Calculated properties

DFT (r2SCAN) predicts that Zr5Si2Bi (#140) has a spin polarisation of the current, negative for the minority spin of 0.00 %, a lowest plasma frequency of any direction of 2.30 eV, a highest plasma frequency of any direction of 2.64 eV, a resistivity times mean free path of 22.0 10⁻¹⁶ Ω m², a resistivity times mean free path, along the best axis of 17.4 10⁻¹⁶ Ω m² and a resistivity times mean free path, along the worst axis of 25.4 10⁻¹⁶ Ω m².

DFT (r2SCAN) predicts that SrRh4Si3 (P4/mmm) has a spin polarisation of the current, negative for the minority spin of 0.00 %, a lowest plasma frequency of any direction of 4.24 eV, a highest plasma frequency of any direction of 4.32 eV, a resistivity times mean free path of 16.6 10⁻¹⁶ Ω m², a resistivity times mean free path, along the best axis of 15.9 10⁻¹⁶ Ω m² and a resistivity times mean free path, along the worst axis of 17.0 10⁻¹⁶ Ω m².

r²SCAN+rVV10 predicts that In3Te2Se2 (#166) has a spin polarisation of the current, negative for the minority spin of 0.00 %, a root-mean-square Fermi velocity of 8.51 10⁵ m/s, a lowest plasma frequency of any direction of 1.35 eV, a resistivity times mean free path of 40.1 10⁻¹⁶ Ω m², a resistivity times mean free path, along the best axis of 28.6 10⁻¹⁶ Ω m² and a resistivity times mean free path, along the worst axis of 203.4 10⁻¹⁶ Ω m².

DFT (r2SCAN) predicts that YRu2Al10 (#63) has a spin polarisation of the current, negative for the minority spin of 0.00 %, a lowest plasma frequency of any direction of 2.00 eV, a highest plasma frequency of any direction of 2.25 eV, a resistivity times mean free path of 39.8 10⁻¹⁶ Ω m², a resistivity times mean free path, along the best axis of 36.9 10⁻¹⁶ Ω m² and a resistivity times mean free path, along the worst axis of 46.1 10⁻¹⁶ Ω m².

DFT (r2SCAN) gives Hf2Ga3 (#43) a spin polarisation of the current, negative for the minority spin of 0.00 %, a lowest plasma frequency of any direction of 2.88 eV, a highest plasma frequency of any direction of 4.31 eV, a resistivity times mean free path of 19.1 10⁻¹⁶ Ω m², a resistivity times mean free path, along the best axis of 13.4 10⁻¹⁶ Ω m² and a resistivity times mean free path, along the worst axis of 25.7 10⁻¹⁶ Ω m².

DFT (r2SCAN) predicts that RbIrSi (P4/nmm) has a spin polarisation of the current, negative for the minority spin of 0.00 %, a lowest plasma frequency of any direction of 0.15 eV, a highest plasma frequency of any direction of 2.51 eV, a resistivity times mean free path of 63.0 10⁻¹⁶ Ω m², a resistivity times mean free path, along the best axis of 42.1 10⁻¹⁶ Ω m² and a root-mean-square Fermi velocity of 5.26 10⁵ m/s.

DFT (r2SCAN) gives BaMg5Al2 (#71) a spin polarisation of the current, negative for the minority spin of 0.00 %, a lowest plasma frequency of any direction of 4.03 eV, a highest plasma frequency of any direction of 4.29 eV, a resistivity times mean free path of 19.6 10⁻¹⁶ Ω m², a resistivity times mean free path, along the best axis of 18.9 10⁻¹⁶ Ω m² and a resistivity times mean free path, along the worst axis of 21.0 10⁻¹⁶ Ω m².

DFT (r2SCAN) predicts that Co3Ga2Ge (#65) has a spin polarisation of the current, negative for the minority spin of 43 %, a lowest plasma frequency of any direction of 5.17 eV, a highest plasma frequency of any direction of 5.73 eV, a resistivity times mean free path of 10.5 10⁻¹⁶ Ω m², a resistivity times mean free path, along the best axis of 9.8 10⁻¹⁶ Ω m² and a resistivity times mean free path, along the worst axis of 12.0 10⁻¹⁶ Ω m².

DFT (r2SCAN) predicts that Ti3Ni4Zn (#166) has a spin polarisation of the current, negative for the minority spin of 0.00 %, a lowest plasma frequency of any direction of 2.71 eV, a highest plasma frequency of any direction of 3.09 eV, a resistivity times mean free path of 14.9 10⁻¹⁶ Ω m², a resistivity times mean free path, along the best axis of 13.8 10⁻¹⁶ Ω m² and a resistivity times mean free path, along the worst axis of 17.7 10⁻¹⁶ Ω m².

DFT (r2SCAN) gives C54 TiSi2 a spin polarisation of the current, negative for the minority spin of 0.00 %, a lowest plasma frequency of any direction of 5.12 eV, a highest plasma frequency of any direction of 5.46 eV, a resistivity times mean free path of 12.1 10⁻¹⁶ Ω m², a resistivity times mean free path, along the best axis of 10.7 10⁻¹⁶ Ω m² and a resistivity times mean free path, along the worst axis of 13.8 10⁻¹⁶ Ω m².

DFT (r2SCAN) predicts that Cu3Au-type TiIr3 has a spin polarisation of the current, negative for the minority spin of 0.00 %, a lowest plasma frequency of any direction of 5.88 eV, a highest plasma frequency of any direction of 5.88 eV, a resistivity times mean free path of 8.1 10⁻¹⁶ Ω m², a resistivity times mean free path, along the best axis of 8.1 10⁻¹⁶ Ω m² and a resistivity times mean free path, along the worst axis of 8.1 10⁻¹⁶ Ω m².

DFT (r2SCAN) predicts that CaNiGe2 (#63) has a spin polarisation of the current, negative for the minority spin of 0.00 %, a lowest plasma frequency of any direction of 3.78 eV, a highest plasma frequency of any direction of 5.52 eV, a resistivity times mean free path of 13.9 10⁻¹⁶ Ω m², a resistivity times mean free path, along the best axis of 10.5 10⁻¹⁶ Ω m² and a resistivity times mean free path, along the worst axis of 20.6 10⁻¹⁶ Ω m².

DFT (r2SCAN) predicts that L12 YIn3 has a spin polarisation of the current, negative for the minority spin of 0.00 %, a lowest plasma frequency of any direction of 6.51 eV, a highest plasma frequency of any direction of 6.51 eV, a resistivity times mean free path of 11.3 10⁻¹⁶ Ω m², a resistivity times mean free path, along the best axis of 11.3 10⁻¹⁶ Ω m² and a resistivity times mean free path, along the worst axis of 11.3 10⁻¹⁶ Ω m².

DFT (r2SCAN) gives CaPd4Si3 (#11) a spin polarisation of the current, negative for the minority spin of 0.00 %, a lowest plasma frequency of any direction of 2.78 eV, a highest plasma frequency of any direction of 4.74 eV, a resistivity times mean free path of 19.2 10⁻¹⁶ Ω m², a resistivity times mean free path, along the best axis of 11.9 10⁻¹⁶ Ω m² and a resistivity times mean free path, along the worst axis of 30.8 10⁻¹⁶ Ω m².

DFT (r2SCAN) gives C15 CaPt2 (#227) a spin polarisation of the current, negative for the minority spin of 0.00 %, a lowest plasma frequency of any direction of 4.85 eV, a highest plasma frequency of any direction of 4.85 eV, a resistivity times mean free path of 11.4 10⁻¹⁶ Ω m², a resistivity times mean free path, along the best axis of 11.4 10⁻¹⁶ Ω m² and a resistivity times mean free path, along the worst axis of 11.4 10⁻¹⁶ Ω m².

DFT (r2SCAN) predicts that Y4ZrSi3 (P-31m) has a spin polarisation of the current, negative for the minority spin of 1 %, a lowest plasma frequency of any direction of 1.82 eV, a highest plasma frequency of any direction of 2.21 eV, a resistivity times mean free path of 34.4 10⁻¹⁶ Ω m², a resistivity times mean free path, along the best axis of 30.9 10⁻¹⁶ Ω m² and a resistivity times mean free path, along the worst axis of 44.6 10⁻¹⁶ Ω m².